Calculated properties

tetragonal KAgI2 (potassium diiodoargentate) (P-421m) by r2SCAN+rVV10 => shear modulus 2.9 GPa, modulus of elasticity in tension 8.2 GPa
rhombohedral Y2Sr3Sb4 (R3) by DFT (r2SCAN) => ΔEf -1.24 eV/atom
monoclinic ZrMnF8 (C2) by r2SCAN+U => average volume per atom 13.2 A^3/atom
orthorhombic Al2Co13Y3 (Cmmm), u: 6.9, double counting: fixed, bands: r2scan, kelvin: 600 by r2SCAN+DMFT at 600 K with U = 6.9 eV and a fixed double counting => magnetic-ion PDOS normalized to the total DOS at the poorer DMFT gap edge (0 when the gap is absent or determined by a wide band) 0.00 %
monoclinic Mg2Si2As3P (C2) by DFT (r2SCAN) => ΔEf -0.45 eV/atom
MoMn2C2 (Cmcm), (130) surface by DFT (r2SCAN) => E_vac − EF 4.30 eV
cubic FeZr6Hf25C32 (Pm-3m) by DFT-PBEsol => maximum magnetic moment on an individual atom 1.95 μB, μ_0M_s 0.00 T, magnitude of the spin polarization at the Fermi level 0.00 %, E(lowest non-FM order) − E(FM) -28 meV per magnetic atom
trigonal In3Fe5O12 (P-31m) by r2SCAN+U => incompressibility 190 GPa
CoSc2ZrO6 (P-1) by r2SCAN+U => average volume per atom 11.8 A^3/atom
orthorhombic RuSr3O5 (Immm) by DFT (r2SCAN) => volumetric mass density 5.57 g/cm^3, E_hull (compound itself excluded from the hull) 47 meV per atom, cohesive energy (E_coh) 5.32 eV/atom, electronic density of states at the Fermi level N(EF) 0.09 per eV per atom
Mg5VO6 (R-3m) by DFT (r2SCAN) => magnetization M 0.00 Bohr magnetons per atom
Li3AlCrO5 (Pna21) by r2SCAN+U (remark: the magnetic order is undecided) => magnetization M 0.20 Bohr magnetons per atom
orthorhombic MoW2N5 (Cmcm) by DFT (r2SCAN) => calculated bandgap energy 0.00 eV
AlRuO3 (C2/c) by DFT (r2SCAN) => ΔEf -2.09 eV/atom
orthorhombic In5Ru2Mg3 (Pmm2) by DFT (r2SCAN) => ΔEf -0.04 eV/atom
ScAu2Al (Fm-3m) by DFT (r2SCAN) => incompressibility 129 GPa
monoclinic Ir2Si3 (C2/c) by DFT (r2SCAN) => ΔEf -0.58 eV/atom
B-niobium pentoxide, no spin by r2SCAN+U+rVV10 => volumetric mass density 5.30 g/cm^3 [experiment: Nb2O5 (B, C2/c): density 5.29 g/cm³ (X-ray)]
hexagonal TlFeO4C (P63/m) by r2SCAN+U => magnetization M 0.00 Bohr magnetons per atom
CoNiSi (Pnma), double counting: fixed, bands: r2scan, kelvin: 600 by r2SCAN+DMFT at 600 K with a fixed double counting, paramagnetic => paramagnetic DMFT band gap 0.0 eV, effective mass enhancement from dynamical mean-field theory 1.46, DMFT electronic specific heat coefficient per formula unit 8.1 mJ/(mol K²), largest long-time local moment (z component, paramagnetic DMFT) 0.24 μB, maximum root-mean-square z component of the instantaneous local moment in DMFT 1.36 μB
monoclinic Sn3HfO5 (C2/m) by r2SCAN+rVV10 => average volume per atom 15.9 A^3/atom
orthorhombic NiCoB (Fmmm) by DFT (r2SCAN) => shear modulus 124.8 GPa, modulus of elasticity in tension 323 GPa
orthorhombic In2SiS5 (Cmc21) by r2SCAN+rVV10 => calculated Eg (direct) 2.22 eV
monoclinic ZrZnBi2O6 (Pc) by r2SCAN+rVV10 => ΔEf -2.04 eV/atom